monoclinic Mg5 Se6 Sr1 in C2/m, No. 12; r²SCAN; hole mass (harmonic mean over directions) 0.421 m_e
monoclinic C3 La5 Se3 Y1 in Cm, No. 8; r²SCAN (remark: doubtful); hole mass (harmonic mean over directions) 1.482 m_e